{"compound": "cubic-phase TaN (100) surface, bare before adsorption, with 1.3 × 10¹⁴ Cl atoms/cm² adsorbed", "system": "cell area 0.77 nm²", "method": "r2SCAN+rVV10", "remark": "the starting surface has a lower form", "number of severed backbonds in the slab cell": 0.0}
{"compound": "Ag2ScAl", "space_group": "Fm-3m", "system": "r2SCAN structure", "method": "r2SCAN + Boltzmann transport with a constant relaxation time", "remark": "this method missed its lab check on Hall coefficients for a constant mean free path", "initial slope dρ_H/dB of the ordinary Hall resistivity at 295 K (negative if electron-like) [×10⁻¹⁰ m³/C]": 0.259}
{"compound": "Ir/Ir(111), single adatom at a B-type step with alternating Ir and Sb edge atoms", "method": "transition-state theory on RPBE with r2SCAN+rVV10's prefactor", "remark": "the same calculation in r2SCAN+rVV10 missed its lab check on barriers; the adatom is metastable, as it's lower once it enters or rearranges the surface; the added element's arrangement is assumed", "hopping rate per path along the step edge, at its foot, at 25 °C [s⁻¹]": 0.59, "hopping rate per path along the step edge, at its foot, at 100 °C [s⁻¹]": 190, "hopping rate per path along the step edge, at its foot, at 250 °C [s⁻¹]": 140000, "hopping rate per path along the step edge, at its foot, at 400 °C [s⁻¹]": 5.6e+06}
{"compound": "In–O bond cleavage in In(OH)2(H2O)-OIn(OH)2(H2O) (a cluster model of In2O3) by HCl in aqueous solution", "system": "via initial addition of the incoming ligand to the metal, 1 M etchant as a preformed complex, 3 added explicit waters", "method": "r2SCAN-D4/SMD//B3LYP-D4", "remark": "this method missed its lab check; the metal has fewer neighbors than in many solids, so may react far more easily than its film; the metal may hold too few waters; ωB97M-V's barriers on metals are below measured ones; forms with a further bridge, which can be much lower, were left out", "Gibbs free energy barrier at 25 °C (largest rise from the reactants or any preceding minimum) [kJ/mol]": 31.0, "log10 k (Eyring, per bond, k in s⁻¹, 25 °C, 1 M preassociated etchant)": 7.4}